First-principles data

LiCNS (P6$_{3}$mc) by PBEsol (remark: without LO-TO splitting) => highest Γ-point phonon frequency 2219 cm^-1